DFT-LDA run on TiFeP [P-62m], Se-for-P substitution (next to 3 Fe and 6 Ti), 1 of 9 replaced finished: DOS near EF (about ±0.4 eV) = 0.797 states/eV per atom
HSE12 run on Ba5Ca [Amm2], neutral Ba-on-Ca antisite, 36-site supercell finished: DOS near EF (about ±0.4 eV) = 1.227 states/eV per atom
r²SCAN+SOC run on Au2CuSn3 [P312], neutral Cu vacancy, 36-site supercell finished: DOS near EF (about ±0.4 eV) = 0.370 states/eV per atom
hybrid DFT (HSE06) run on NbWMo6 [P4/mmm], neutral W vacancy, 32-site supercell finished: DOS near EF (about ±0.4 eV) = 0.495 states/eV per atom
r²SCAN+SOC run on SrAg2InGa [Imm2], neutral Ga interstitial, 25-site supercell finished: DOS near EF (about ±0.4 eV) = 0.380 states/eV per atom
DFT (PBEsol) run on RuPdAs [F-43m], neutral Pd vacancy, 48-site supercell finished: DOS near EF (about ±0.4 eV) = 0.552 states/eV per atom
HISS run on θ-TaN, Pd-for-Ta substitution, 1 of 18 replaced finished: DOS near EF (about ±0.4 eV) = 0.086 states/eV per atom
DFT (r2SCAN) run on TiNb15 [Pm-3m], neutral Nb vacancy (site 3 of 4), 32-site supercell finished: DOS near EF (about ±0.4 eV) = 1.185 states/eV per atom
WC run on FeCo5Ga6 [C2/m], Cd substituting for Ga (next to 6 Co and 2 Fe), 1 in 12 finished: DOS near EF (about ±0.4 eV) = 0.607 states/eV per atom
DFT (r2SCAN) run on Ni2Ge [P6_3/mmc], Pt-for-Ni substitution (14-fold site), 1 of 24 replaced finished: DOS near EF (about ±0.4 eV) = 0.547 states/eV per atom
LAK run on Pt4AgTe8 [I-4m2] finished: DOS near EF (about ±0.4 eV) = 0.392 states/eV per atom
DFT (r2SCAN) run on TiRu2Ni2Al3 [Amm2], Co-for-Ru substitution, dopant: Co, 25% finished: DOS near EF (about ±0.4 eV) = 0.466 states/eV per atom
hybrid DFT (HSE06) run on Sr2Ir3PtGa4 [P-4m2], neutral Pt-on-Ir antisite (4-fold site), 30-site supercell finished: DOS near EF (about ±0.4 eV) = 0.308 states/eV per atom
OFR2 run on TaB [Cmcm] finished: DOS near EF (about ±0.4 eV) = 0.209 states/eV per atom
DFT-LDA run on Sr11Ca [P4/mmm], neutral Sr interstitial, 24-site supercell finished: DOS near EF (about ±0.4 eV) = 1.284 states/eV per atom
DFT (r2SCAN) run on Hf2Zn3In [Fmmm], neutral Zn vacancy (next to 6 Hf, 3 In and 2 Zn), 36-site supercell finished: DOS near EF (about ±0.4 eV) = 0.484 states/eV per atom
DFT (PBEsol) run on La3Pt2Zn4 [C2/m], Cu substituting for Pt, 1 in 6 finished: DOS near EF (about ±0.4 eV) = 0.718 states/eV per atom
DFT (PBEsol) run on Ni5Ge3 [P6_3/mcm], Sb-for-Ge substitution, 1 of 12 replaced finished: DOS near EF (about ±0.4 eV) = 0.419 states/eV per atom
r²SCAN+D3(BJ)+SOC run on Pd5AuIn4 [P4/mmm], neutral Pd-on-Au antisite, 40-site supercell finished: DOS near EF (about ±0.4 eV) = 0.322 states/eV per atom
DFT-LDA run on FeAl3Si2 [Pbcn], Co substituting for Fe, 1 in 4 finished: DOS near EF (about ±0.4 eV) = 0.237 states/eV per atom
DFT (PBEsol) run on Hf3Ir [Pm-3n] finished: DOS near EF (about ±0.4 eV) = 1.091 states/eV per atom
DFT (PBEsol) run on Ce5Fe2B6 [R-3m], neutral Ce vacancy (14-fold site), 52-site supercell (remark: doubtful: this method may have relaxed the cell to another structure than the given one) finished: DOS near EF (about ±0.4 eV) = 1.224 states/eV per atom
r²SCAN+SOC run on Mg3HfZr12 [P4/mmm], Cu substituting for Mg (site 1 of 2), 1 in 6 finished: DOS near EF (about ±0.4 eV) = 1.062 states/eV per atom
r²SCAN+SOC run on YRhGa [Pnma] finished: DOS near EF (about ±0.4 eV) = 0.575 states/eV per atom